{"formula": "K2ZnO2", "sg": "Ibam", "xc": "a photodiode's simulation (drift-diffusion, with HSE06's gap and AMSET on r2SCAN's bands)", "quantum efficiency under 248 nm illumination [%]": 100}
{"formula": "ScAlN2", "sg": "Pna21", "xc": "a photodiode's simulation (drift-diffusion, with HSE06's gap and AMSET on r2SCAN's bands)", "quantum efficiency under 248 nm illumination [%]": 100}